Computed values

With HSE06, we obtain for orthorhombic SnS (tin sulfide) (Pnma, #62) ((010)-plane biaxial strain: -1.6%) a calculated energy gap of 1.12 eV. In experiments on unstrained SnS (Pnma), the band gap is 1.08 eV (300 K, optical absorption). With PBE, we obtain for tetragonal ordered Sc₀.₅In₀.₂₅Al₀.₂₅N (P4/mmm, #123) a heat of formation of -1.04 eV per atom. With PBE+D3(BJ), we obtain for orthorhombic AlB₃P₂Sb₂ (Pmm2, #25) a heat of formation of 0.70 eV per atom. With PET-OMAD-S (machine-learned potential), we obtain for tetragonal BaHfAg₂Sb₄ (barium hafnium silver antimonide) (P4mm, #99) a heat of formation of -0.41 eV per atom.